{"formula": "Ba3SrMg2P4", "sg": "Cm", "xc": "r2SCAN", "effective mass of electrons [m₀]": 0.42}
{"formula": "LiYSeTe", "sg": "P3m1", "xc": "r²SCAN+rVV10", "remark": "doubtful", "effective mass of electrons [m₀]": 0.90}